Simulation summary

When rhombohedral Na₂TiMoO₆ (R3) is calculated with HSE06 hybrid DFT, the ΔH_f is -2.36 eV/atom. We ran r2SCAN meta-GGA on orthorhombic InGaS₂ (Pmn2₁) and found that its optical permittivity ε_opt is 8.07. We ran DFT (PBEsol) on tetragonal LaZn₂Sn₂ (I4/mmm) and found that its density is 7.39 g/cc and its Fermi-level density of states is 0.27 per eV per atom. When monoclinic Ag₂PdI₆ (C2/m) is calculated with HSE06 hybrid DFT, the calculated energy band gap is 1.09 eV. We ran PBE0 on triclinic AgNbMoO₆ (P1) and found that its calculated minimum vertical gap between the valence and conduction bands is 4.26 eV and its density is 5.37 g/cc. When tetragonal CdZnTe₂ (P4̄m2) is calculated with HSE06 hybrid DFT, the calculated minimum vertical gap between the valence and conduction bands is 1.82 eV. When tetragonal TbZnSbO (P4/nmm) is calculated with r2SCAN meta-GGA (remark: 4f levels left out), the calculated energy band gap is 0.52 eV. When rhombohedral Na₆SrSb₂S₉ (R3̄) is calculated with r2SCAN meta-GGA, the ΔH_f is -0.94 eV/atom. We ran r2SCAN meta-GGA on monoclinic KNaAs₂H₄ (C2) and found that its ion-clamped dielectric constant (r²SCAN) is 3.72. We ran r2SCAN meta-GGA on rhombohedral CaSnP₂Se₆ (R3) (remark: without LO-TO splitting) and found that its ω_max(Γ) is 478 cm^-1. When rhombohedral Ba₂TiO₃(TeO₃) (R3m) is calculated with HSE06 hybrid DFT, the ΔH_f is -2.47 eV/atom. We ran r2SCAN meta-GGA on trigonal CsScMo₂O₈ (P3̄m1) and found that its density is 3.46 g/cc, its decomposition energy ΔE_d (compound minus competing phases) is -27 meV atom⁻¹ and its cohesive energy (E_coh) is 5.82 eV/atom.